C2 Ta1 V3 (Imma) by DFT (r2SCAN) -> average volume of tantalum atoms by Bader partitioning 15.2 Å³, average volume of vanadium atoms by Bader partitioning 10.8 Å³, average volume of carbon atoms by Bader partitioning 11.5 Å³
Pt8 Si1 Ti2 (Immm) by DFT (r2SCAN) -> average volume of titanium atoms by Bader partitioning 8.8 Å³, average volume of platinum atoms by Bader partitioning 17.9 Å³, average volume of silicon atoms by Bader partitioning 6.9 Å³
Ni3 Pt4 V2 (C2/m) by DFT (r2SCAN) -> average volume of vanadium atoms by Bader partitioning 8.9 Å³, average volume of nickel atoms by Bader partitioning 10.8 Å³, average volume of platinum atoms by Bader partitioning 16.9 Å³
Ba6 Ge1 Sn2 (P-62m) by DFT (r2SCAN) -> average volume of barium atoms by Bader partitioning 34.4 Å³, average volume of tin atoms by Bader partitioning 60.7 Å³, average volume of germanium atoms by Bader partitioning 53.3 Å³
Ir1 Rh4 Sc5 (P4/mmm) by DFT (r2SCAN) -> average volume of scandium atoms by Bader partitioning 9.9 Å³, average volume of rhodium atoms by Bader partitioning 22.8 Å³, average volume of iridium atoms by Bader partitioning 24.4 Å³
Au6 Ca1 Ga3 (P1) by DFT (r2SCAN) -> average volume of calcium atoms by Bader partitioning 14.2 Å³, average volume of gold atoms by Bader partitioning 24.1 Å³, average volume of gallium atoms by Bader partitioning 14.5 Å³
Ba2CaReO6 (Fm-3m) by DFT (r2SCAN) -> average volume of barium atoms by Bader partitioning 22.9 Å³, average volume of calcium atoms by Bader partitioning 10.7 Å³, average volume of rhenium atoms by Bader partitioning 9.1 Å³, average volume of oxygen atoms by Bader partitioning 13.5 Å³
Cu2 K1 Sb2 Y1 (P-3m1) by r²SCAN+rVV10 -> average volume of potassium atoms by Bader partitioning 22.4 Å³, average volume of yttrium atoms by Bader partitioning 15.9 Å³, average volume of copper atoms by Bader partitioning 19.2 Å³, average volume of antimony atoms by Bader partitioning 37.0 Å³